Calculated properties

We ran DFT-PBEsol on MoSi2-type Zr2Pd (I4/mmm) and found that its resistivity–mean free path product in the basal plane is 12.28 10⁻¹⁶ Ω m² and its (ρλ)_c is 13.32 10⁻¹⁶ Ω m².
We ran DFT-PBEsol on TiMo3 (P4/mmm) and found that its resistivity–mean free path product in the basal plane is 6.363 10⁻¹⁶ Ω m², its (ρλ)_c is 6.008 10⁻¹⁶ Ω m² and its energy relative to the Immm phase is 34.84 meV per atom.
We ran DFT-r2SCAN on SrAu2Zn (R-3m, rhombohedral) (lattice fixed to that of SrRh2Zn) and found that its resistivity–mean free path product in the basal plane is 10.39 10⁻¹⁶ Ω m² and its (ρλ)_c is 30.17 10⁻¹⁶ Ω m².
We ran DFT-r2SCAN on TiZr3 (Pm-3m, cubic) and found that its resistivity–mean free path product in the basal plane is 6.394 10⁻¹⁶ Ω m² and its (ρλ)_c is 6.420 10⁻¹⁶ Ω m².